DFT results

1. gas-phase dissociative electron attachment e⁻ + Ta(NEt)Cl3 → Ta(NEt)Cl2 + Cl⁻: ωB97M-V//ωB97X-D3(BJ) (remark: not checked against measurements) E_th (thermochemical, 0 K) 1.29 eV
2. SiOCN (amorphous, 11 at% H, model formula Si40O40N18C10H14), one Ne atom: PBE0-D3(BJ) on r2SCAN+rVV10 geometries (remark: not checked against measurements; the glass is a bond-switching model; in some cells the top is approximate, as no saddle converged) median permeation activation energy E_P (5 cells, maximum along the most favorable pathway through the glass, measured from the free gas) 0.34 eV, overall diffusion barrier along the optimal minimum-energy path (MEP) through the glass, referenced to the lowest-energy site (5-cell median) 0.44 eV
3. Ca/Hf co-substituted wurtzite AlN with cation-site fractions of 16.7% Ca and 16.7% Hf, (0001) film, ε_xx = ε_yy = -3%, single SQS cell (Al32Ca8Hf8N48), single ferroelectric domain: r2SCAN+rVV10 (remark: not checked against measurements) e33 1.05 C/m2, e31 -0.86 C/m2, e15 -0.58 C/m2, clamped-film piezoelectric coefficient e31,f -1.32 C/m2
4. gaseous benzenethiol (PhSH), C atom (bonded to H and 2 C; C-C 1.39 Å; the lower in binding energy of 2 such), isolated gas-phase molecule: PBEsol ΔSCF on r2SCAN+rVV10 geometries C 1s ionization potential (IP, relative to vacuum, aligned to one experimental line) 290.16 eV, C 1s binding energy shift relative to C bonded to 4 H in gas-phase CH4 -0.68 eV
5. amorphous InGaZnO4 of low density (5.53 g/cm³), Ga atom (bonded to 4 O; 3.33 Å from the defect) at an O vacancy holding one H (charge -1; as H on metal; the missing O was bonded to 1 Ga and 2 Zn; nearest metals Ga at 1.6 Å, Zn at 2.4 Å, Zn at 2.8 Å, Zn at 3.3 Å and Ga at 3.3 Å): DFT (r2SCAN) (remark: such values missed their lab check; a learned potential made the glass; metals trap two of the electrons, and in HSE06 such forms are almost never as stable as charge +1) C_Q(⁷¹Ga) -12.8 MHz, EFG tensor asymmetry 0.23
6. amorphous Ga-Zn-O with Ga:Zn = 1:5, O atom (neighbours Ga at 1.85 Å (which has 4 O), Zn at 1.97 Å (4 O), Zn at 2.00 Å (3 O), Zn at 2.41 Å (5 O); 3.09 Å from the defect) at an O vacancy (charge +1; the missing O was bonded to 4 Zn; nearest metals Zn at 1.5 Å, Zn at 2.0 Å, Zn at 2.0 Å, Zn at 2.9 Å and Zn at 3.5 Å): HSE06 on r2SCAN geometries (remark: not checked against measurements; a learned potential made the glass; this form is never the stable one in HSE06) ¹⁷O a_iso -18.3 MHz, smallest-magnitude principal value of the ¹⁷O hyperfine tensor -11.1 MHz, principal ¹⁷O hyperfine coupling constant of intermediate magnitude -11.2 MHz, largest-magnitude principal component of the oxygen-17 hyperfine interaction -32.7 MHz
7. aqueous cleavage of the Zn-O bond of Zn(OH)(H2O)2-OIn(OH)2(H2O) (a cluster model of an oxide of In, Ga, Zn or Sn, such as IGZO or ITO) by HF with H3O⁺, 3 extra explicit H2O, [preassociated etchant] = 1 M, via initial coordination of the entering group to the metal: ωB97M-V/SMD//B3LYP-D4 (remark: this method missed its lab check; the metal has fewer neighbors than in many solids, so may react far more easily than its film; the metal may hold too few waters; ωB97M-V's barriers on metals are below measured ones; forms with a further bridge, which can be much lower, were left out) activation free energy at 25 °C (largest rise from the reactants or any earlier minimum) 39.7 kJ/mol, log10 of the Eyring rate constant per bond (s⁻¹) at 25 °C and 1 M preassociated etchant 5.8
8. amorphous Si3N4 with 4.3 NH2 and 4.3 NH per 100 Å² of surface, tetrakis(dimethylamido)hafnium adsorbed on a full inhibitor layer of benzotriazole (bound by benzotriazole + NH2* → C6H4N3* + NH3; 3.4 per nm²), 1.16 nm² supercell, gas pressure 10 Pa: transition-state theory on r2SCAN+rVV10 (remark: not checked against measurements; one patch of a glass that a learned potential made; the slab has a lower form; with estimated vibrations) log10(θ) at adsorption-desorption equilibrium for the intact molecule, 250 °C, reactions ignored -9.0
9. a-In–Ga–Zn–O with cation ratio In:Ga:Zn = 2:3:1, O atom (neighbours Ga at 1.83 Å (which has 4 O), Ga at 1.84 Å (3 O), Zn at 1.95 Å (4 O); 2.42 Å from the defect) at an O vacancy (charge +1; the missing O was bonded to 2 In and 1 Ga; nearest metals Ga at 1.8 Å, In at 2.5 Å, In at 2.5 Å, Zn at 2.9 Å and Ga at 3.0 Å): LAK on r2SCAN geometries (remark: a learned potential made the glass; it may ionize in a larger cell; this form is never the stable one in HSE06) site-projected s spin magnetisation (PAW sphere) 0.012 electrons, n_p↑ − n_p↓ within the atomic PAW sphere 0.050 electrons
10. h-boron nitride, substitutional Pd impurity at the B site (PdB): DD-RSH-CAM r_min(Pd–N), charge state q = -2 2.05 angstrom, off-center displacement of Pd (charge state -2) 1.16 angstrom, r_min(Pd–N), charge state q = -3 2.09 angstrom, off-center displacement of Pd (charge state -3) 1.42 angstrom
11. substitutional Cl at a site 2.3 Å below the Pt(111) surface: BEEF-vdW on rescaled rev-vdW-DF2 geometries (remark: the same calculation in rev-vdW-DF2 missed its lab check on pure metals) substitution energy of Cl for Pt (Cl referenced to gas-phase HCl minus ½ H2, Pt to solid Pt) 3.17 eV, segregation energy relative to the equivalent site 4.6 Å below the surface (negative if this site is favored) -0.21 eV
12. In-doped SiGe (F-43m, 3.7×10²⁰ cm⁻³, 1.56% of Ge sites substituted), ordered alloy, neutral dopants in a periodic supercell, undoped r2SCAN lattice parameters, without SOC: LAK on r2SCAN geometries (remark: not checked against measurements) Fermi-surface band velocity as a fraction of the undoped band's, corrected for folding by the dopant superlattice 0.93, spectral weight of the band crossing E_F after unfolding 80 %, In-projected weight of the band at E_F 6.1 %, host band weight on the substitution site before doping (at the Fermi surface) 0.9 %